Calculated properties

Task: estimate the LAK on r2SCAN geometries result for a Zn atom (bonded to 4 O at 1.91 to 1.97 Å) in Ga-Zn-O in the amorphous phase (Ga:Zn at. ratio 2:1) (pristine, quenched model 3) (remark: such values missed their lab check; a learned potential made the glass).
Answer: ⁶⁷Zn C_Q 18.7 MHz